Computed values

aqueous cleavage of the Si-N bond of Si(NH2)2-NH in the ring Si(NH2)2NH(SiH2NH) (a cluster model of silicon nitride) by water, in neat water with 3 additional explicit waters, associative route | ωB97M-V/SMD//B3LYP-D4 (remark: this method missed its lab check; the change with temperature is unreliable; ωB97M-V's Si-N barriers are far below those from measured etch rates) | Gibbs energy of activation at 80 °C taken as the largest increase from the reactants or any preceding minimum 82.5 kJ/mol | log10 of the Eyring rate constant per bond (s⁻¹) in pure water at 80 °C 0.7 | Gibbs energy of activation at 160 °C taken as the largest increase from the reactants or any preceding minimum 95.8 kJ/mol | log10 of the Eyring rate constant per bond (s⁻¹) in pure water at 160 °C 1.4
Ca3Pd2 in R-3, r2SCAN-optimized geometry | PBEsol | areal ballistic conductance for transport normal to the (0001) plane 0.273 ×10¹⁵ S/m² | areal ballistic conductance for transport normal to the (10-10) plane 0.224 ×10¹⁵ S/m² | areal ballistic conductance for transport normal to the (11-20) plane 0.224 ×10¹⁵ S/m² | areal ballistic conductance for transport normal to the (10-11) plane 0.233 ×10¹⁵ S/m²
InGaZnO4 (amorphous, low density, 5.53 g/cm³), Ga atom (bonded to 4 O; 3.36 Å from the defect) at an O vacancy (charge +2; the missing O was bonded to 1 In and 3 Zn; nearest metals Zn at 2.1 Å, In at 2.2 Å, Zn at 2.7 Å, Zn at 2.8 Å and Ga at 3.3 Å) | HSE06 on r2SCAN geometries (remark: such values missed their lab check; a learned potential made the glass; the sign means little, as η is near 1) | ⁷¹Ga quadrupole coupling constant (C_Q) -19.9 MHz
transition state in the aqueous cleavage of the Sc-O bond of ScF2(H2O)-OSc(OH)2(H2O) (a cluster model of Sc2O3) by OH⁻, 3 further explicit waters, etchant at 1 mol/L, hydrolysis; at this point: Sc-O breaks | ωB97M-V/SMD//B3LYP-D4 | Wiberg bond index of the Sc–O bond to the leaving group 0.06 | intrinsic atomic orbital (IAO) charge on the Sc center 1.46 e | IAO atomic charge on the departing O atom -0.89 e